Simulation summary

| formula | symmetry | theory | remark | energy of mixing from Au2Cu and Au2Mn in the I4/mmm structure [meV/atom] |
|---|---|---|---|---|
| Au4MnCu | P2/m | HISS | doubtful: the cell and its end members may not have kept one structure | 17.10 |